Simulation summary

Se2 Te3 Zn5 (space group I-4m2, #119) / DFT (PBEsol) / hole mass (harmonic mean over directions): 0.196 m_e / shear modulus (Hill average): 25.57 GPa / Young's modulus (Hill average): 66.50 GPa / elastic constant C11: 96.73 GPa / elastic constant C12: 26.62 GPa
Al1 Ni2 (space group Fd-3m, #227), constrained to the Ni2In lattice / optB88-vdW / density of states within about 0.2 eV of the Fermi level: 1.356 states/eV per atom / largest spin moment on one atom: 0.000 μB
As1 Ga1 Mg1 O1 (space group Pca2_1, #29) / r2SCAN meta-GGA / calculated smallest direct gap: 1.562 eV
Ga3Al3P2As4 (space group P3m1) / DFT-LDA / mean electron mass: 0.15 electron masses
Ni1 Si4 Ti1 (space group R-3m, #166), uniaxial strain ∥ [11-20]: +0.75% / DFT-LDA / calculated band gap: 0.0 eV
Mo1 V1 (space group P4/nmm, #129), m/n superlattice, m = 2, n = 2 / DFT (PBEsol) / bulk modulus: 239 GPa
InGa3N2As2 (space group R3m) / DFT (PBEsol) / density of states within about 0.2 eV of the Fermi level: 0.255 states/eV per atom / shear modulus (Hill average): 29.53 GPa / Young's modulus (Hill average): 79.40 GPa / elastic constant C11: 116.7 GPa / elastic constant C12: 57.54 GPa / elastic constant C13: 63.90 GPa
F6 In1 Na1 Rb2 (space group I4/m, #87) / DFT-LDA (remark: doubtful: it includes the strain energy of another functional's geometry) / energy of formation: -2.9 eV per atom
Ge1 P1 Tl1 (space group P3m1, #156) / PET-MAD-S 1.6 (machine-learned potential) / volume: 26 Å³ per atom
O4 Pb1 Pt1 (space group Cmmm, #65) / mBEEF / volume: 13 Å³ per atom
La2 Pd2 Sn1 (space group Immm, #71) / r2SCAN meta-GGA / resistivity at 300 K: 49 μΩ cm
CsHF (space group C2/m), -1.5% uniaxial strain along [100] / r2SCAN meta-GGA / calculated band gap: 6.2 eV